Relaxed structures from a DFT study of Nb on W's site beside Cl on S's site in free-standing monolayer 2H-WS2

They can include metastable forms and reference structures, such as a clean host or a free molecule. Learned potentials proposed many of the starting structures, and made any amorphous part.

A slab (ClNbS71W35, charge -2), relaxed in HSE06:
108
Lattice="18.9535 0 0 -9.4768 16.4142 0 0 0 19" pbc="T T F"
S 3.204 1.811 7.87
S 6.322 1.82 7.922
S 9.477 1.817 7.913
S 12.632 1.821 7.922
S 15.751 1.812 7.873
S -1.584 4.577 7.926
S 1.581 4.576 7.926
S 4.746 4.554 7.916
S 7.9 4.554 7.916
S 11.053 4.554 7.916
S 14.206 4.554 7.917
S -3.167 7.295 7.911
S 0 7.292 7.912
S 3.166 7.295 7.911
S 6.32 7.291 7.913
S 9.477 7.295 7.915
S 12.633 7.291 7.913
S -4.739 10.033 7.91
S -1.58 10.028 7.911
S 1.58 10.028 7.911
S 4.739 10.033 7.91
S 7.899 10.036 7.914
S 11.055 10.036 7.914
S -6.313 12.77 7.915
S -3.157 12.764 7.909
S 0 12.763 7.91
S 3.158 12.764 7.909
S 6.314 12.77 7.916
S 9.477 12.781 7.927
S -7.88 15.504 7.912
S -4.728 15.503 7.918
S -1.574 15.497 7.911
S 1.575 15.497 7.912
S 4.729 15.504 7.919
S 7.88 15.504 7.912
S 0.002 1.926 8
Nb 0.001 0.001 9.494
W 3.181 0.019 9.48
W 15.774 0.018 9.481
W 1.75 2.734 9.472
W 4.729 2.708 9.482
W 7.908 2.728 9.473
W 11.047 2.729 9.474
W 14.223 2.709 9.483
W 17.209 2.738 9.472
W -0.003 5.485 9.475
W 3.167 5.476 9.471
W 6.323 5.466 9.471
W 9.476 5.47 9.471
W 12.629 5.467 9.472
W 15.785 5.477 9.472
W -1.576 8.206 9.469
W 1.576 8.205 9.468
W 4.746 8.211 9.467
W 7.895 8.21 9.469
W 11.058 8.211 9.469
W 14.207 8.211 9.468
W -6.315 10.943 9.469
W -3.159 10.942 9.467
W 0 10.941 9.467
W 3.159 10.942 9.467
W 6.315 10.943 9.469
W 9.477 10.947 9.472
W -7.885 13.682 9.48
W -4.727 13.676 9.471
W -1.579 13.673 9.468
W 1.58 13.673 9.468
W 4.728 13.676 9.471
W 7.885 13.682 9.48
W -3.144 16.406 9.473
W 0 16.408 9.471
W 3.145 16.407 9.474
S 6.329 1.817 11.031
S 9.477 1.816 11.033
S 12.625 1.817 11.031
S -1.6 4.583 11.023
S 1.598 4.582 11.021
S 4.749 4.558 11.03
S 7.901 4.556 11.028
S 11.052 4.556 11.028
S 14.203 4.559 11.031
S -3.168 7.302 11.025
S 0 7.302 11.029
S 3.167 7.301 11.024
S 6.319 7.293 11.024
S 9.476 7.297 11.024
S 12.634 7.294 11.025
S -4.737 10.032 11.025
S -1.579 10.03 11.023
S 1.58 10.03 11.023
S 4.737 10.032 11.025
S 7.896 10.034 11.026
S 11.057 10.034 11.026
S -6.305 12.763 11.03
S -3.154 12.761 11.028
S 0 12.761 11.024
S 3.155 12.761 11.028
S 6.306 12.762 11.031
S 9.477 12.772 11.027
S -4.722 15.498 11.03
S -1.572 15.493 11.03
S 1.573 15.493 11.03
S 4.723 15.498 11.03
S 3.213 1.792 11.097
S 15.743 1.794 11.094
Cl 0.001 1.913 11.13
S -7.857 15.489 11.057
S 7.859 15.489 11.058

A slab (ClNbS71W35, charge +1, net moment 1 μB), relaxed in HSE06:
108
Lattice="18.9535 0 0 -9.4768 16.4142 0 0 0 19" pbc="T T F"
S 3.161 1.837 7.906
S 6.319 1.827 7.896
S 9.479 1.828 7.894
S 12.637 1.827 7.9
S 15.793 1.838 7.91
S 0 1.868 7.928
S -1.591 4.557 7.904
S 1.591 4.557 7.902
S 4.742 4.565 7.898
S 7.901 4.561 7.894
S 11.055 4.561 7.896
S 14.213 4.565 7.902
S -3.162 7.295 7.897
S 0 7.29 7.898
S 3.162 7.295 7.894
S 6.317 7.294 7.893
S 9.478 7.298 7.896
S 12.637 7.293 7.895
S -4.735 10.029 7.895
S -1.576 10.026 7.892
S 1.576 10.027 7.891
S 4.736 10.03 7.894
S 7.9 10.029 7.896
S 11.054 10.028 7.896
S -6.303 12.754 7.892
S -3.157 12.764 7.893
S 0.001 12.767 7.892
S 3.158 12.764 7.894
S 6.304 12.756 7.893
S 9.477 12.775 7.909
S -7.877 15.482 7.893
S -4.731 15.508 7.896
S -1.573 15.501 7.891
S 1.576 15.502 7.893
S 4.732 15.508 7.9
S 7.876 15.482 7.896
W 3.166 0.003 9.459
W 9.477 0.003 9.452
W 15.789 0.003 9.463
W 4.747 2.745 9.46
W 7.898 2.737 9.453
W 11.057 2.738 9.455
W 14.208 2.745 9.465
W 1.608 2.758 9.467
W 17.347 2.757 9.471
W -3.163 5.479 9.464
W 0.001 5.469 9.46
W 3.164 5.479 9.46
W 6.324 5.473 9.455
W 9.477 5.476 9.454
W 12.63 5.473 9.458
W -4.739 8.209 9.455
W -1.582 8.206 9.454
W 1.583 8.206 9.453
W 4.74 8.209 9.453
W 7.893 8.205 9.454
W 11.062 8.205 9.454
W -3.151 10.938 9.452
W 0 10.943 9.451
W 3.152 10.938 9.452
W 6.319 10.935 9.454
W 9.477 10.949 9.456
W 12.635 10.935 9.454
W -7.865 13.657 9.461
W -4.733 13.681 9.453
W -1.579 13.677 9.451
W 1.58 13.677 9.452
W 4.734 13.68 9.455
W 7.866 13.657 9.462
Nb -9.475 16.412 9.469
W -3.147 16.412 9.452
W 3.148 16.413 9.456
S 3.181 1.825 11.019
S 6.326 1.823 11.013
S 9.477 1.827 11.012
S 12.627 1.823 11.017
S 15.775 1.826 11.024
S -1.588 4.582 11.025
S 1.591 4.581 11.023
S 4.748 4.568 11.018
S 7.902 4.56 11.013
S 11.051 4.561 11.015
S 14.206 4.57 11.022
S -3.162 7.304 11.017
S 0.001 7.298 11.013
S 3.163 7.303 11.015
S 6.318 7.296 11.014
S 9.477 7.298 11.012
S 12.636 7.296 11.016
S -4.733 10.031 11.012
S -1.575 10.03 11.012
S 1.576 10.029 11.012
S 4.734 10.03 11.011
S 7.899 10.027 11.013
S 11.056 10.027 11.013
S 6.298 12.75 11.019
S -6.296 12.75 11.018
S -3.155 12.764 11.01
S 0 12.766 11.01
S 3.155 12.763 11.011
S 9.478 12.769 11.01
S -7.856 15.473 11.032
S -4.724 15.504 11.012
S -1.573 15.5 11.012
S 1.572 15.5 11.013
S 4.725 15.503 11.015
S 7.86 15.472 11.033
Cl 0.002 1.873 11.109

A slab (ClNbS71W35), relaxed in HSE06:
108
Lattice="18.9535 0 0 -9.4768 16.4142 0 0 0 19" pbc="T T F"
S 3.155 1.835 7.913
S 6.317 1.826 7.903
S 9.475 1.825 7.899
S 12.633 1.826 7.903
S 15.794 1.835 7.913
S -0.002 1.858 7.934
S -1.593 4.555 7.908
S 1.59 4.555 7.908
S 4.739 4.561 7.906
S 7.896 4.561 7.901
S 11.054 4.561 7.901
S 14.211 4.561 7.906
S -3.162 7.294 7.901
S -0.002 7.286 7.903
S 3.159 7.294 7.901
S 6.317 7.295 7.9
S 9.475 7.295 7.9
S 12.633 7.295 7.9
S -4.738 10.028 7.897
S -1.58 10.027 7.897
S 1.577 10.027 7.897
S 4.734 10.028 7.897
S 7.896 10.03 7.9
S 11.054 10.03 7.9
S -6.315 12.759 7.9
S -3.159 12.764 7.897
S -0.002 12.764 7.896
S 3.156 12.764 7.897
S 6.311 12.759 7.9
S 9.475 12.767 7.908
S -7.877 15.483 7.891
S -4.736 15.504 7.903
S -1.58 15.501 7.897
S 1.576 15.501 7.897
S 4.732 15.504 7.904
S 7.873 15.484 7.891
W 3.166 0.004 9.465
W 6.323 -0.001 9.458
W 9.475 -0.002 9.456
W 12.627 -0.001 9.458
W 15.784 0.003 9.465
W 4.742 2.739 9.467
W 7.897 2.737 9.459
W 11.052 2.737 9.459
W 14.207 2.739 9.467
W 1.602 2.757 9.473
W 17.347 2.757 9.473
W -0.002 5.464 9.465
W 3.162 5.479 9.467
W 6.319 5.474 9.461
W 9.475 5.472 9.459
W 12.631 5.474 9.461
W 15.788 5.479 9.467
W -1.582 8.206 9.458
W 1.578 8.205 9.458
W 4.737 8.207 9.458
W 7.896 8.207 9.458
W 11.054 8.207 9.458
W 14.213 8.207 9.458
W -6.315 10.937 9.457
W -3.158 10.94 9.455
W -0.002 10.94 9.454
W 3.155 10.94 9.455
W 6.311 10.937 9.457
W 9.475 10.94 9.459
W -7.888 13.666 9.464
W -4.736 13.674 9.458
W -1.58 13.676 9.454
W 1.576 13.676 9.455
W 4.732 13.674 9.458
W 7.885 13.666 9.464
Nb 9.475 16.388 9.473
S 3.174 1.823 11.026
S 6.325 1.822 11.019
S 9.475 1.822 11.016
S 12.625 1.822 11.019
S 15.775 1.823 11.025
S -1.593 4.579 11.028
S 1.589 4.579 11.029
S 4.745 4.565 11.023
S 7.898 4.56 11.018
S 11.052 4.56 11.018
S 14.205 4.565 11.023
S -3.163 7.304 11.02
S -0.002 7.295 11.017
S 3.159 7.304 11.02
S 6.318 7.298 11.018
S 9.475 7.296 11.017
S 12.632 7.298 11.017
S -4.736 10.029 11.016
S -1.58 10.03 11.014
S 1.576 10.03 11.014
S 4.733 10.029 11.016
S 7.894 10.029 11.016
S 11.056 10.029 11.016
S -6.309 12.754 11.018
S -3.157 12.763 11.014
S -0.002 12.763 11.013
S 3.153 12.763 11.014
S 6.305 12.754 11.018
S 9.475 12.76 11.017
S -7.858 15.472 11.043
S -4.729 15.499 11.017
S -1.578 15.498 11.015
S 1.574 15.498 11.015
S 4.725 15.499 11.017
S 7.854 15.472 11.043
Cl -0.002 1.863 11.109

A slab (ClNbS71W35, charge -1, net moment 1 μB), relaxed in HSE06:
108
Lattice="18.9535 0 0 -9.4768 16.4142 0 0 0 19" pbc="T T F"
S 3.203 1.803 7.762
S 6.336 1.816 7.799
S 9.483 1.82 7.815
S 12.637 1.822 7.83
S 1.579 4.614 7.757
S 4.748 4.565 7.792
S 7.907 4.56 7.807
S 11.061 4.56 7.824
S 14.216 4.559 7.839
S -3.162 7.288 7.834
S -0.012 7.292 7.82
S 3.161 7.316 7.795
S 6.323 7.304 7.807
S 9.481 7.299 7.821
S 12.637 7.295 7.831
S -4.738 10.028 7.83
S -1.583 10.028 7.824
S 1.575 10.034 7.814
S 4.737 10.038 7.814
S 7.9 10.037 7.825
S 11.056 10.034 7.832
S -6.319 12.762 7.835
S -3.159 12.761 7.824
S -0.001 12.763 7.82
S 3.157 12.768 7.822
S 6.313 12.766 7.831
S 9.476 12.773 7.845
S -7.9 15.489 7.836
S -4.736 15.492 7.82
S -1.575 15.494 7.814
S 1.58 15.499 7.821
S 4.737 15.505 7.838
S 15.804 1.832 7.865
S -0.017 1.85 7.873
S -1.599 4.533 7.851
S 7.882 15.496 7.851
W 4.751 2.731 9.343
W 1.655 2.781 9.26
W 3.162 5.489 9.339
W 3.166 0.003 9.375
W 6.326 -0.002 9.368
W 15.776 -0.001 9.414
W 7.9 2.735 9.365
W 11.052 2.735 9.38
W 14.202 2.737 9.4
W 17.351 2.741 9.444
W -0.001 5.464 9.373
W 6.322 5.474 9.356
W 9.476 5.472 9.374
W 12.632 5.472 9.389
W 15.79 5.474 9.403
W -4.739 8.206 9.39
W -1.58 8.207 9.385
W 1.58 8.208 9.366
W 4.737 8.21 9.364
W 7.896 8.208 9.375
W 11.055 8.207 9.385
W -6.314 10.938 9.39
W -3.157 10.94 9.386
W -0.001 10.94 9.378
W 3.154 10.941 9.375
W 6.311 10.938 9.381
W 9.475 10.942 9.391
W -7.889 13.67 9.403
W -4.732 13.674 9.385
W -1.578 13.675 9.378
W 1.575 13.675 9.38
W 4.729 13.674 9.389
W 7.882 13.665 9.403
W -0.001 16.411 9.375
W 3.148 16.41 9.388
Nb 9.473 16.409 9.451
S 3.145 1.844 10.895
S 6.315 1.828 10.919
S 9.468 1.823 10.931
S 12.616 1.82 10.946
S 1.598 4.538 10.893
S 4.736 4.56 10.898
S 7.89 4.559 10.923
S 11.047 4.559 10.939
S 0.009 7.289 10.929
S 3.16 7.29 10.918
S 6.313 7.29 10.922
S 9.471 7.293 10.935
S 12.631 7.297 10.946
S -4.734 10.029 10.947
S -1.575 10.03 10.942
S 1.579 10.024 10.932
S 4.73 10.022 10.932
S 7.891 10.025 10.94
S 11.056 10.028 10.946
S 6.3 12.748 10.949
S -3.153 12.766 10.942
S -0.002 12.763 10.937
S 3.149 12.758 10.94
S -4.728 15.51 10.931
S -1.581 15.502 10.933
S 1.568 15.497 10.94
S 15.748 1.823 10.971
S -1.578 4.588 10.964
S 14.203 4.564 10.956
S -3.158 7.304 10.95
S -6.304 12.757 10.95
S 9.475 12.76 10.954
S -7.841 15.479 10.982
S 4.713 15.493 10.955
S 7.841 15.456 10.991
Cl -0.195 1.767 11.243

A slab (ClNbS71W35, charge -2), relaxed in HSE06:
108
Lattice="18.9535 0 0 -9.4768 16.4142 0 0 0 19" pbc="T T F"
S 3.181 1.808 7.623
S 1.592 4.628 7.592
S -0.032 1.824 7.681
S 6.332 1.818 7.667
S 9.485 1.823 7.694
S 12.645 1.821 7.713
S -1.587 4.493 7.747
S 4.754 4.568 7.654
S 7.912 4.561 7.683
S 11.069 4.559 7.709
S 14.227 4.554 7.728
S -3.154 7.27 7.719
S -0.011 7.305 7.674
S 3.167 7.322 7.656
S 6.329 7.306 7.679
S 9.488 7.299 7.701
S 12.644 7.292 7.716
S -4.737 10.025 7.711
S -1.585 10.033 7.696
S 1.577 10.045 7.679
S 4.742 10.043 7.686
S 7.905 10.041 7.705
S 11.06 10.035 7.715
S -6.326 12.77 7.721
S -3.164 12.765 7.701
S -0.002 12.77 7.692
S 3.161 12.777 7.697
S 6.318 12.774 7.712
S 9.479 12.778 7.73
S -7.922 15.503 7.734
S -4.744 15.497 7.692
S -1.576 15.499 7.688
S 1.584 15.505 7.701
S 4.749 15.515 7.724
S 15.853 1.847 7.797
S 7.899 15.515 7.766
W 1.579 2.801 9.075
W 3.158 0.013 9.244
W 6.32 0.003 9.238
W 4.739 2.735 9.2
W 7.894 2.735 9.24
W 0.035 5.472 9.215
W 3.161 5.488 9.194
W 6.322 5.475 9.225
W 1.582 8.214 9.224
W 4.738 8.212 9.232
W 0 10.945 9.246
W 3.156 10.945 9.244
W 9.473 -0.001 9.251
W 11.054 2.731 9.263
W 14.196 2.742 9.288
W 9.479 5.471 9.254
W 12.642 5.469 9.276
W 15.797 5.458 9.292
W -4.728 8.203 9.271
W -1.573 8.209 9.253
W 7.899 8.209 9.251
W 11.061 8.207 9.268
W -6.31 10.94 9.272
W -3.155 10.944 9.261
W 6.311 10.94 9.258
W 9.479 10.945 9.273
W -7.896 13.675 9.293
W -4.733 13.683 9.262
W -1.58 13.679 9.251
W 1.575 13.678 9.254
W 4.73 13.679 9.27
W 7.887 13.661 9.289
W 3.152 16.411 9.272
W 6.302 16.409 9.317
Nb -0.001 0.059 9.377
W -1.48 2.698 9.371
S 3.078 1.877 10.727
S 1.585 4.519 10.747
S 6.295 1.833 10.787
S 9.462 1.823 10.808
S 12.615 1.817 10.836
S -1.526 4.587 10.846
S 4.728 4.558 10.758
S 7.886 4.559 10.796
S 11.049 4.557 10.82
S 14.213 4.56 10.846
S -3.14 7.297 10.827
S 0.021 7.285 10.785
S 3.155 7.286 10.778
S 6.31 7.289 10.793
S 9.472 7.293 10.814
S 12.64 7.297 10.828
S -4.727 10.029 10.825
S -1.569 10.032 10.812
S 1.58 10.024 10.796
S 4.728 10.021 10.803
S 7.891 10.024 10.817
S 11.06 10.029 10.828
S 6.298 12.746 10.83
S -6.301 12.763 10.83
S -3.153 12.771 10.817
S -0.003 12.764 10.808
S 3.147 12.758 10.813
S 9.476 12.759 10.843
S -4.735 15.524 10.802
S -1.587 15.507 10.804
S 1.564 15.497 10.816
S 4.709 15.49 10.846
S 15.767 1.833 10.852
S 7.838 15.445 10.882
S -7.831 15.491 10.872
Cl -0.327 1.646 11.408

A slab (ClNbS71W35), relaxed in rev-vdW-DF2:
108
Lattice="19.0394 0 0 -9.5197 16.4886 0 0 0 19" pbc="T T F"
S 3.17 1.843 7.894
S 6.346 1.836 7.883
S 9.52 1.834 7.88
S 12.694 1.835 7.885
S 15.869 1.843 7.896
S -0.001 1.867 7.917
S -1.599 4.578 7.89
S 1.598 4.578 7.889
S 4.761 4.582 7.886
S 7.934 4.583 7.88
S 11.106 4.583 7.881
S 14.278 4.582 7.889
S -3.175 7.328 7.883
S 0 7.321 7.885
S 3.175 7.328 7.881
S 6.348 7.329 7.88
S 9.52 7.33 7.88
S 12.692 7.329 7.882
S -4.758 10.074 7.879
S -1.586 10.073 7.878
S 1.586 10.073 7.878
S 4.758 10.075 7.878
S 7.934 10.077 7.881
S 11.106 10.077 7.881
S -6.342 12.818 7.882
S -3.172 12.823 7.878
S 0 12.822 7.876
S 3.172 12.823 7.879
S 6.342 12.818 7.883
S 9.519 12.827 7.891
S -7.912 15.555 7.875
S -4.756 15.574 7.885
S -1.585 15.572 7.877
S 1.586 15.572 7.878
S 4.757 15.574 7.887
S 7.911 15.555 7.876
W 3.18 0.003 9.464
W 6.353 0 9.456
W 9.52 -0.001 9.454
W 12.687 0 9.458
W 15.859 0.003 9.466
W 1.609 2.771 9.471
W 4.765 2.752 9.465
W 7.935 2.751 9.456
W 11.105 2.751 9.457
W 14.274 2.752 9.468
W 17.43 2.771 9.472
W -3.179 5.505 9.467
W 0 5.49 9.464
W 3.179 5.505 9.465
W 6.349 5.499 9.458
W 9.52 5.499 9.456
W 12.69 5.5 9.46
W -4.76 8.245 9.457
W -1.587 8.243 9.457
W 1.587 8.243 9.456
W 4.76 8.245 9.456
W 7.933 8.245 9.456
W 11.106 8.245 9.456
W -6.342 10.987 9.456
W -3.171 10.99 9.454
W 0 10.99 9.452
W 3.171 10.99 9.454
W 6.342 10.987 9.456
W 9.52 10.991 9.459
W -7.922 13.73 9.465
W -4.755 13.737 9.456
W -1.585 13.739 9.452
W 1.585 13.739 9.453
W 4.755 13.737 9.458
W 7.922 13.73 9.466
Nb 9.52 16.465 9.476
S 3.189 1.833 11.041
S 6.355 1.832 11.033
S 9.519 1.832 11.03
S 12.684 1.831 11.035
S 15.851 1.833 11.043
S -1.597 4.601 11.046
S 1.598 4.601 11.044
S 4.769 4.587 11.038
S 7.936 4.582 11.032
S 11.103 4.582 11.033
S 14.271 4.587 11.041
S -3.176 7.339 11.036
S 0 7.329 11.033
S 3.176 7.338 11.035
S 6.348 7.332 11.032
S 9.519 7.33 11.032
S 12.691 7.332 11.033
S -4.756 10.076 11.032
S -1.585 10.077 11.03
S 1.585 10.076 11.03
S 4.756 10.075 11.032
S 7.932 10.075 11.032
S 11.108 10.075 11.033
S -6.335 12.812 11.035
S -3.168 12.822 11.03
S 0 12.822 11.028
S 3.168 12.822 11.03
S 6.335 12.812 11.036
S 9.52 12.819 11.035
S -4.748 15.57 11.033
S -1.583 15.57 11.03
S 1.582 15.57 11.031
S 4.748 15.57 11.034
Cl 0 1.871 11.125
S -7.891 15.543 11.061
S 7.892 15.543 11.062

A slab (ClNbS71W35, charge -1, net moment 1 μB), relaxed in r2SCAN+rVV10:
108
Lattice="19.0199 0 0 -9.5099 16.4717 0 0 0 19" pbc="T T F"
S 3.208 1.818 7.767
S 6.357 1.825 7.799
S 9.515 1.828 7.812
S 12.682 1.83 7.825
S -1.602 4.553 7.844
S 1.59 4.624 7.761
S 4.765 4.582 7.793
S 7.933 4.577 7.805
S 11.1 4.577 7.819
S 14.267 4.574 7.834
S -3.171 7.314 7.828
S -0.009 7.316 7.817
S 3.173 7.339 7.794
S 6.345 7.328 7.805
S 9.514 7.325 7.816
S 12.682 7.321 7.824
S -4.754 10.063 7.823
S -1.587 10.063 7.818
S 1.581 10.068 7.809
S 4.754 10.072 7.81
S 7.927 10.073 7.82
S 11.095 10.07 7.825
S -6.34 12.808 7.828
S -3.169 12.806 7.818
S -0.001 12.808 7.814
S 3.168 12.813 7.816
S 6.335 12.811 7.826
S 9.509 12.82 7.839
S -7.922 15.545 7.829
S -4.751 15.549 7.817
S 7.907 15.549 7.842
S -1.58 15.55 7.81
S 1.585 15.554 7.816
S 4.753 15.56 7.832
S 15.858 1.838 7.856
S -0.013 1.863 7.872
W 1.657 2.791 9.274
W 3.174 5.508 9.346
W 3.178 0.006 9.377
W 6.35 -0.001 9.37
W 15.832 0 9.412
W 4.768 2.741 9.351
W 7.928 2.746 9.368
W 11.091 2.745 9.38
W 14.253 2.746 9.4
W 17.409 2.752 9.438
W 0.004 5.48 9.374
W 6.345 5.494 9.361
W 9.51 5.492 9.375
W 12.677 5.492 9.388
W 15.846 5.493 9.402
W -4.754 8.235 9.387
W -1.584 8.237 9.384
W 1.587 8.237 9.368
W 4.755 8.239 9.367
W 7.925 8.238 9.375
W 11.095 8.237 9.383
W -6.335 10.977 9.387
W -3.167 10.979 9.383
W -0.001 10.979 9.377
W 3.166 10.979 9.375
W 6.333 10.977 9.381
W 9.509 10.982 9.389
W -7.915 13.72 9.402
W -4.747 13.723 9.383
W -1.583 13.723 9.377
W 1.581 13.723 9.378
W 4.746 13.722 9.387
W 7.909 13.715 9.402
W -0.001 16.469 9.375
W 3.16 16.468 9.387
Nb 9.507 16.467 9.449
S 3.157 1.848 10.908
S 6.339 1.833 10.928
S 9.503 1.829 10.937
S 1.603 4.558 10.906
S 4.755 4.577 10.91
S 7.921 4.577 10.931
S 11.087 4.576 10.943
S 0.009 7.314 10.933
S 3.171 7.319 10.927
S 6.337 7.318 10.93
S 9.506 7.32 10.94
S 12.677 7.323 10.948
S -4.75 10.065 10.949
S -1.58 10.066 10.945
S 1.584 10.06 10.936
S 4.748 10.059 10.938
S 7.92 10.062 10.943
S 11.096 10.064 10.948
S -3.163 12.811 10.945
S -0.001 12.808 10.94
S 3.16 12.804 10.943
S -4.743 15.563 10.936
S -1.584 15.556 10.937
S 1.574 15.552 10.943
S 12.661 1.827 10.951
S 15.808 1.829 10.976
S -1.585 4.602 10.967
S 14.254 4.581 10.96
S -3.169 7.33 10.953
S -6.325 12.802 10.953
S 6.322 12.794 10.953
S 9.509 12.806 10.957
S -7.868 15.533 10.988
S 4.731 15.548 10.958
S 7.868 15.513 10.995
Cl -0.172 1.788 11.239

A slab (ClNbS71W35, charge -1, net moment 1 μB), relaxed in rev-vdW-DF2:
108
Lattice="19.0394 0 0 -9.5197 16.4886 0 0 0 19" pbc="T T F"
S 3.184 1.837 7.858
S 6.346 1.834 7.866
S 9.52 1.832 7.862
S 12.694 1.834 7.866
S 15.855 1.836 7.857
S 0 1.881 7.908
S -1.601 4.584 7.861
S 1.601 4.584 7.861
S 4.763 4.581 7.865
S 7.935 4.581 7.861
S 11.104 4.581 7.861
S 14.277 4.581 7.865
S -3.177 7.328 7.86
S 0 7.313 7.869
S 3.177 7.328 7.86
S 6.348 7.328 7.86
S 9.52 7.331 7.861
S 12.691 7.328 7.86
S -4.758 10.077 7.859
S -1.585 10.074 7.857
S 1.585 10.074 7.857
S 4.758 10.077 7.858
S 7.933 10.08 7.862
S 11.106 10.08 7.862
S -6.341 12.823 7.865
S -3.172 12.822 7.858
S 0 12.823 7.859
S 3.171 12.822 7.858
S 6.341 12.823 7.865
S 9.52 12.833 7.876
S -7.915 15.562 7.859
S -4.756 15.576 7.867
S -1.585 15.571 7.86
S 1.585 15.572 7.86
S 4.756 15.576 7.867
S 7.914 15.562 7.859
W 3.181 0.008 9.447
W 15.858 0.008 9.447
W 4.758 2.746 9.446
W 14.281 2.745 9.446
W 1.651 2.766 9.437
W 7.936 2.751 9.437
W 11.103 2.751 9.437
W 17.388 2.765 9.436
W 0.001 5.473 9.439
W 3.18 5.502 9.44
W 6.351 5.496 9.437
W 9.52 5.498 9.435
W 12.688 5.496 9.437
W 15.86 5.502 9.44
W -1.586 8.246 9.435
W 1.586 8.246 9.435
W 4.764 8.247 9.434
W 7.932 8.248 9.435
W 11.108 8.248 9.435
W 14.276 8.247 9.434
W -6.342 10.988 9.436
W -3.17 10.991 9.434
W 0 10.99 9.433
W 3.17 10.991 9.434
W 6.342 10.988 9.436
W 9.52 10.992 9.439
W -7.921 13.738 9.448
W -4.75 13.739 9.438
W -1.588 13.739 9.434
W 1.588 13.739 9.434
W 4.75 13.739 9.438
W 7.921 13.738 9.448
W -3.166 16.486 9.438
W 0 16.485 9.435
W 3.165 16.486 9.438
Nb 9.52 16.472 9.466
S 3.195 1.826 11.037
S 6.353 1.831 11.014
S 9.52 1.831 11.01
S 12.687 1.831 11.014
S 15.845 1.826 11.038
S -1.607 4.592 11.017
S 1.608 4.593 11.018
S 4.768 4.586 11.015
S 7.937 4.582 11.012
S 11.103 4.582 11.012
S 14.272 4.586 11.016
S -3.177 7.336 11.011
S 0 7.319 11.003
S 3.177 7.336 11.011
S 6.348 7.33 11.01
S 9.52 7.331 11.009
S 12.691 7.33 11.01
S -4.756 10.076 11.011
S -1.584 10.076 11.01
S 1.584 10.076 11.01
S 4.756 10.076 11.01
S 7.931 10.077 11.011
S 11.108 10.077 11.011
S -6.332 12.815 11.015
S -3.168 12.82 11.012
S 0 12.821 11.008
S 3.168 12.82 11.012
S 6.332 12.815 11.015
S 9.52 12.823 11.013
S -7.89 15.547 11.046
S 7.89 15.547 11.047
S -4.748 15.573 11.014
S -1.583 15.569 11.011
S 1.583 15.569 11.011
S 4.748 15.572 11.014
Cl 0.001 1.866 11.143

A slab (ClNbS71W35, charge -2), relaxed in rev-vdW-DF2:
108
Lattice="19.0394 0 0 -9.5197 16.4886 0 0 0 19" pbc="T T F"
S -0.021 1.829 7.622
S 3.184 1.822 7.608
S 6.357 1.827 7.643
S 1.597 4.627 7.578
S 4.77 4.585 7.633
S -0.012 7.333 7.648
S 3.178 7.348 7.634
S 9.526 1.831 7.666
S 12.701 1.828 7.679
S -1.597 4.516 7.714
S 7.944 4.58 7.657
S 11.116 4.578 7.68
S 14.286 4.576 7.695
S -3.169 7.306 7.686
S 6.354 7.337 7.653
S 9.528 7.331 7.673
S 12.699 7.325 7.685
S -4.759 10.071 7.68
S -1.592 10.078 7.666
S 1.584 10.086 7.653
S 4.761 10.086 7.659
S 7.939 10.086 7.676
S 11.108 10.081 7.684
S -6.354 12.828 7.69
S -3.177 12.823 7.671
S -0.001 12.827 7.663
S 3.176 12.834 7.669
S 6.346 12.833 7.683
S 9.521 12.836 7.698
S -7.956 15.575 7.703
S -4.766 15.568 7.665
S -1.584 15.569 7.661
S 1.591 15.575 7.672
S 4.773 15.588 7.695
S 7.937 15.588 7.733
S 15.933 1.864 7.771
W 1.564 2.798 9.088
W 3.171 0.013 9.235
W 6.348 0.002 9.229
W 4.758 2.746 9.197
W 7.928 2.746 9.231
W 0.027 5.492 9.209
W 3.172 5.508 9.193
W 6.347 5.498 9.218
W 9.52 5.495 9.243
W -1.581 8.245 9.242
W 1.586 8.247 9.217
W 4.757 8.247 9.224
W 7.933 8.246 9.241
W -3.17 10.993 9.248
W -0.001 10.994 9.235
W 3.169 10.994 9.234
W 6.338 10.99 9.246
W -1.587 13.74 9.24
W 1.582 13.74 9.242
W -0.004 16.487 9.24
W 12.688 -0.001 9.259
W -1.449 2.712 9.346
W 11.105 2.74 9.251
W 14.255 2.756 9.272
W 12.697 5.494 9.261
W 15.862 5.486 9.276
W -4.75 8.24 9.257
W 11.108 8.246 9.255
W -6.34 10.99 9.258
W 9.52 10.996 9.26
W -7.933 13.737 9.278
W -4.755 13.745 9.25
W 4.753 13.743 9.258
W 7.924 13.726 9.275
W 6.337 16.486 9.302
Nb 0.003 0.075 9.357
S 3.094 1.877 10.744
S 6.324 1.838 10.798
S 9.506 1.83 10.815
S 12.675 1.825 10.844
S 15.856 1.852 10.848
S 1.583 4.541 10.764
S -1.541 4.601 10.849
S 4.748 4.577 10.772
S 7.921 4.579 10.805
S 11.098 4.578 10.825
S 14.275 4.581 10.848
S -3.156 7.33 10.832
S 0.016 7.315 10.795
S 3.167 7.318 10.791
S 6.338 7.322 10.802
S 9.514 7.326 10.819
S 12.695 7.33 10.832
S -4.75 10.074 10.829
S -1.578 10.077 10.817
S 1.585 10.068 10.803
S 4.749 10.067 10.81
S 7.926 10.071 10.822
S 11.109 10.075 10.832
S -6.331 12.821 10.834
S -3.167 12.828 10.822
S -0.003 12.822 10.814
S 3.162 12.817 10.819
S 6.327 12.806 10.835
S 9.518 12.819 10.847
S -4.758 15.592 10.81
S -1.593 15.575 10.811
S 1.573 15.568 10.821
S 4.735 15.565 10.85
S 7.879 15.523 10.884
S -7.872 15.56 10.874
Cl -0.286 1.656 11.422
